low-density a-InGaZnO₄ model with ρ = 5.53 g·cm⁻³, Ga atom (bonded to 4 O at 1.80 to 1.95 Å), defect-free, quenched sample 1 by r²SCAN with semicore states (remark: such values missed their lab check; a learned potential made the glass) → ⁷¹Ga quadrupolar coupling constant C_Q 27.4 MHz
a-Al₂O₃ with a surface OH coverage of 7.2 per nm², reaction O-H* + Mo(NtBu)2(NMe2)2 → O-Mo(NtBu)2(NMe2)* + HNMe2 (Mo(NtBu)2(NMe2)2 = bis(tert-butylimido)bis(dimethylamido)molybdenum) at a full inhibitor layer of aniline (bound by aniline + OH* → C6H6N* + H2O; 4.5 per nm²), 1.11 nm² cell, gas at 10 Pa by transition-state theory on HSE06-D3(BJ)//r²SCAN+rVV10 (remark: not checked against measurements; a surface atom is drawn up, over an unknown barrier; crowded by its periodic images; from a constrained structure, not a true saddle; one patch of a glass that a learned potential made; the final products' energy is unknown; the slab has a lower form; with estimated vibrations) → log10 of net reaction events per site per second at 150 °C, disregarding competing reactions -121.3, log10 of net reaction events per site per second at 250 °C, disregarding competing reactions -99.2, log10 of net reaction events per site per second at 350 °C, disregarding competing reactions -84.2
4H-SiC, oxygen-chlorine pair (Oᵢ–Cl_{C}), in its lowest form at each charge by DFT-HSE06 (remark: not checked against measurements) → ΔE^f (q = 0, hydrostatic, ΔV/V0 = -1.5%) 412 meV, ΔE^f (q = 0, hydrostatic, ΔV/V0 = +1.5%) -410 meV, strain-induced shift in formation energy under +2% in-plane biaxial strain on (001), charge state q = 0 -991 meV, change in defect formation energy at +1% strain under uniaxial stress along [100] for charge state 0, most favorable orientation -230 meV
bare Ru(0001), N atom (in C2H6N; bonded to 2 C, and to 2 Ru of the surface) of the adsorbed product of the step Ti(NMe2)4 → Ti(NMe2)3* + NMe2*, coverage 0.99 per nm² by r²SCAN+rVV10 (remark: the product may have lower forms) → N–C bond length 1.46 Å, length of the shortest bond from nitrogen to surface ruthenium 2.11 Å, longest N–Ru bond length to the surface 2.21 Å, z coordinate relative to the highest non-hydrogen atom of the slab without adsorbate 1.8 Å
free-standing ZrO₂ slab (parent phase: polar orthorhombic Pca21, orientation: (011), cation layers: 8), polar axis c, with 1 NH3 taken up on each face per 38 Å² cell by PBEsol on r²SCAN+rVV10 geometries (remark: not checked against measurements) → polymorph energy of the bulk from which the slab was cut, measured from the monoclinic (P21/c) bulk 52.3 meV per cation
Ta2N (P-31m), dissolved Co, rich limits set by the pure elements or spontaneous vacancies, ignoring other compounds by DFT-r2SCAN (remark: this method missed its lab check; this route is in doubt) → activation energy for Ta-vacancy-mediated diffusion at equilibrium under Ta-rich conditions, referenced to the most stable site 5.43 eV, equilibrium activation energy Q for diffusion via Ta vacancies in the N-rich limit, measured from its lowest-energy site 3.89 eV
Cu₂O(100) with bridging OH at an areal density of 5.6/nm², standing in for copper's native oxide, reaction [C2H3O2]* + MoCl5 → Cl* + [C2H3O2]MoCl4* at a full inhibitor layer of acetic acid (bound by AcOH + OH* → C2H3O2* + H2O; 5.6 per nm²), less one molecule per cell,, 1.43 nm² cell by optB88-vdW//r²SCAN+rVV10 (remark: not checked against measurements; from a constrained structure, not a true saddle; the constraint may raise the top) → saddle-point energy relative to the isolated reactants -0.66 eV, activation barrier from the adsorbed state 0.41 eV
a 6-atom Au cluster on Rh(111), lowest form found, unreacted with the surface by DFT-PBEsol (remark: the same calculation in r2SCAN+rVV10 missed its lab check; a larger cell may hold a lower, longer shape) → energy gain per atom on clustering of isolated adatoms (positive if clustering is favourable) 0.33 eV, binding energy of one atom to the rest of the adsorbed cluster, relative to an isolated adatom (positive if bound) 0.55 eV, E/atom above the bulk metal 0.03 eV, average energy per atom needed to remove all atoms of the cluster from the surface to vacuum as free atoms 3.70 eV, ΔE of fission into supported clusters of size 4 and 2 0.84 eV, ΔE of fission into supported clusters of size 3 and 3 0.84 eV
the reaction Al(CH3CH(CH2)CH3)* + H* → Al* + CH3CH(CH3)CH3* on Al-terminated Al3Ta(110) by RPBE//rev-vdW-DF2 (remark: this method puts whole depositions too far uphill) → ΔEr (each adsorbed species calculated separately) -0.78 eV
wurtzite-type ZnO containing Sn at 4.17% of cation sites and charge-balancing cation vacancies at 4.17% of cation sites, stress-free, one quasi-random Zn44Sn2O48 cell by DFT-PBEsol (remark: not checked against measurements; the gap is narrow, which makes responses unsure) → kt^2 17.7 %
wurtzite Al₀.₆₇Sc₀.₃₃N with 16.7% Y on the cation sublattice, stress-free, one quasi-random Al24Sc16Y8N48 cell, single domain by DFT-HSE06 (remark: not checked against measurements) → stiffness tensor element c11 259 GPa, stiffness tensor element c12 147 GPa, stiffness tensor element c13 130 GPa, stiffness tensor element c33 165 GPa, stiffness tensor element c44 98 GPa
substitutional nitrogen impurity (N_O) in an amorphous oxide of In and Ga in the atomic ratio 2:1, charge -1, as a nitride ion, with N bonded to Ga at 1.84 Å, In at 2.09 Å, In at 2.13 Å by DFT-r2SCAN (remark: a learned potential made the glass) → harmonic frequency of the defect's highest localized mode with the host clamped 748 cm^-1, Bader charge on that N atom -1.56 e
zinc-blende AlP (F4̄3m, #216), substitutional antimony impurity at the phosphorus site (Sb_{P}) by DFT-HSE06 → highest stable defect charge state 1 e, q_min (lowest stable charge state) 0.00 e
the reaction C2H2* + O* → CHC* + OH* on Ni(111) by optB88-vdW//rev-vdW-DF2 (remark: not checked against measurements) → ΔEr (each adsorbed species calculated separately) 0.52 eV
Al(N(CH3)2)2(CH3) adsorbed on Al-terminated γ-TiAl(110) by rev-vdW-DF2 (remark: this method missed its lab check) → surface binding energy of the adsorbate, Eb (negative if bound) -2.65 eV, E_f (vs. Al(s), CH₄(g), NH₃(g), H₂(g)) 1.26 eV
wurtzite AlN with 8.33% La on the cation sublattice, (0001) film at +1% biaxial strain, one quasi-random Al44La4N48 cell, uniform polarization reversal through the layered hexagonal structure by DFT-r2SCAN (remark: not checked against measurements) → activation barrier for ferroelectric switching 385.3 meV per formula unit, reaction energy of polarization switching, E_final − E_initial, without dopant rearrangement 1.1 meV per formula unit, Psp (half the switching charge along c) 122.4 μC cm⁻²
Pb-doped Sr₂TiO₄ (Ruddlesden-Popper phase, 4 Sr replaced per 4 formula units), lowest arrangement found, stress-free, space group P21/m, the ideal Ruddlesden-Popper cell's axes a ≤ b by PBEsol on r²SCAN+rVV10 geometries (remark: this method missed its lab check) → clamped-ion permittivity ε∞,a 6.45, high-frequency dielectric constant along b 5.92, clamped-ion dielectric constant in the c direction 5.77
hydrogen interstitial (H_i) in a-In-Ga-Zn-O with In:Ga:Zn = 4:1:1, charge -1, as a hydroxyl whose O is bonded to In at 2.20 Å, In at 2.32 Å, with the next O 1.81 Å from H by DFT-r2SCAN (remark: a learned potential made the glass; this method's wavenumbers just missed their lab check) → harmonic O-H stretching frequency 3423 cm^-1, oxygen–hydrogen bond length 0.980 Å, Bader charge on H 0.58 e
5-layer stack of BN in Ab Ca Bc Ab Ba stacking, sites lettered from the bottom, anions in capitals by r²SCAN+rVV10 (remark: not checked against measurements) → CB edge position (M point) vs. top vacuum level -1.429 eV, contribution of layer 1 from the bottom to the conduction band minimum 29 %, contribution of layer 2 from the bottom to the conduction band minimum 40 %, contribution of layer 3 from the bottom to the conduction band minimum 23 %, contribution of layer 4 from the bottom to the conduction band minimum 8 %, contribution of layer 5 from the bottom to the conduction band minimum 1 %
NH₂/NH-terminated β-Si₃N₄(0001) (6.0 NH₂/nm², 6.0 NH/nm²), etch step (*N)2(*NH)SiCl + HF(g) → (*N)2(*NH)SiF + HCl(g) (HF replacing Cl), 1.50 nm² cell by transition-state theory on rev-vdW-DF2//r²SCAN+rVV10 (remark: r2SCAN+rVV10 missed its lab check on barriers) → log base 10 of the number of barrier crossings per second per open site from the gas at 25 °C and 1 Torr -11.5, log base 10 of the number of barrier crossings per second per open site from the gas at 250 °C and 1 Torr -5.1, log base 10 of the number of barrier crossings per second per open site from the gas at 600 °C and 1 Torr -1.7, log10 of the rate constant in s⁻¹ for passage from the adsorbed state through the TS at 25 °C -9.4, log10 of the rate constant in s⁻¹ for passage from the adsorbed state through the TS at 250 °C 0.1, log10 of the rate constant in s⁻¹ for passage from the adsorbed state through the TS at 600 °C 5.2
orthorhombic Ni₂Si (Pnma, #62), V_Ni-V_Si divacancy by RPBE (remark: not checked against measurements) → E_bind (positive means attraction) for Si vacancy and Ni vacancy 0.07 eV
gaseous ReI2, name: rhenium diiodide by ωB97M-V//ωB97X-D3(BJ) (remark: not checked against measurements) → IE_v 8.66 eV, AIE 8.50 eV, adiabatic EA 2.58 eV
WN (Pm-3m), F trapped at a vacancy of W, F next to 3 W, host N displaced off the lattice sites by r²SCAN+rVV10 on rescaled r²SCAN geometries (remark: not checked against measurements; the lowest interstitial has a host atom off its site, which may take a high barrier to reach; in the undisturbed crystal it would dissolve less, bind to vacancies much more strongly and perhaps move faster) → binding energy of interstitial fluorine to the vacancy excluding ZPE (positive for attraction) 3.36 eV, Eb(F–vacancy) for interstitial F (positive = bound, incl. r²SCAN ZPE) 3.36 eV
lanthanum substituted on the hafnium site at the 180° domain wall on (110) in ferroelectric Pca2_1 Hf₀.₅Zr₀.₅O₂, with the tetragonal pattern reversed and the polar layers in register, cations ordered in planes that alternate along c, charge -1, defect at (0, 0, 0) of the non-polar parent's cell, one defect per 74 Å² of wall, wall moving with oxygen crossing the cation plane by PBEsol on r²SCAN+rVV10 geometries (remark: not checked against measurements; the wall slides freely from some places; depends on the cell's width; uncorrected for its images' field, which can attract the wall) → overall DW propagation barrier across the defect site (easier direction) 0.394 eV, overall DW propagation barrier across the defect site (harder direction) 0.448 eV
amorphous In-Ga-Zn oxide (In:Ga:Zn = 3:1:1), O atom (bonded to 1 In and 2 Ga; 2.42 Å from the defect) at an O vacancy holding one H (charge -1; as H on metal; the missing O was bonded to 3 In and 1 Ga; nearest metals Ga at 1.7 Å, In at 2.4 Å, In at 2.6 Å, In at 2.9 Å and In at 3.4 Å) by HSE06 on r²SCAN geometries (remark: such values missed their lab check; a learned potential made the glass; it may ionize in a larger cell; metals trap two of the electrons, and in HSE06 such forms are almost never as stable as charge +1; includes a lasting rearrangement of the glass) → ¹⁷O NMR quadrupolar coupling parameter C_Q 5.12 MHz
amorphous In-Ga-Zn oxide (In:Ga:Zn = 1:3:2), In atom (bonded to 6 O at 2.11 to 2.37 Å), defect-free, quenched sample 4 by LAK on r²SCAN geometries (remark: such values missed their lab check, which had only other elements; a learned potential made the glass) → ¹¹⁵In quadrupolar coupling constant C_Q -236 MHz
amorphous phase of In-Ga-Zn-O with 1:4:1 cation stoichiometry, Ga atom (bonded to 4 O; to 5 O without the defect; 2.73 Å from the defect) at interstitial H (charge +1; as a hydroxyl; nearest metals Ga at 2.5 Å, Ga at 2.5 Å, Ga at 2.7 Å, Ga at 2.7 Å and Ga at 2.8 Å) by LAK on r²SCAN geometries (remark: such values missed their lab check; a learned potential made the glass) → ⁷¹Ga quadrupolar coupling constant C_Q 21.4 MHz
gaseous Ru(CO)2(CNMe)⁺, doublet, cation of: dicarbonyl(methyl isocyanide)ruthenium by ωB97X-D3(BJ) → zero-point energy 1.771 eV
rhombohedral Sn₄As₃ (R3̄m, #166), r2SCAN structure by LAK + Boltzmann transport with a constant mean free path (remark: not checked against measurements; without dispersion, so weakly bound layers or chains may lie too far apart) → transverse ordinary magnetoresistance Δρ/ρ0 (three-axis mean, B × mean free path = 100 T·nm) 4.5 %, transverse ordinary magnetoresistance Δρ/ρ0 (three-axis mean, B × mean free path = 1000 T·nm) 92 %, longitudinal orbital MR ratio [ρ(B) − ρ(0)]/ρ(0) at Bℓ = 100 T nm, three-axis mean 2.3 %, longitudinal orbital MR ratio [ρ(B) − ρ(0)]/ρ(0) at Bℓ = 1000 T nm, three-axis mean 47 %
gas-phase dissociation NsBu2⁺ (rearranged) → CH3CH2CH(CH3)NC(CH3)CH2CH3 + H⁺, parent molecule: di-sec-butylaminyl radical by ωB97M-V//ωB97X-D3(BJ) (remark: not checked against measurements) → 0 K dissociation energy 10.16 eV
cubic diamond (C), titanium at a substitutional site (Ti_{C}), neutral by DFT-PBEsol (remark: from a small supercell, whose images affect the defect strongly) → on-site IFC of Ti (softest axis) 20.7 eV/Å², on-site force constant of Ti along the intermediate principal axis 57.1 eV/Å², maximum principal value of the onsite force-constant tensor Φii of the titanium atom 57.1 eV/Å²
a-HfO₂ with a surface OH coverage of 6.7 per nm², reaction Ru(tmm)(CO)3 → Ru(tmm)(CO)2* + CO (Ru(tmm)(CO)3 = tricarbonyl(trimethylenemethane)ruthenium) at a full inhibitor layer of ethanol (bound by EtOH + OH* → C2H5O* + H2O; 5.9 per nm²), 1.19 nm² cell, gas at 10 Pa by transition-state theory on r²SCAN+rVV10 (remark: not checked against measurements; from a constrained structure, not a true saddle; one patch of a glass that a learned potential made; with estimated vibrations) → log10 of the pre-exponential factor for the reaction from the adsorbed state in s⁻¹ at 250 °C 13.2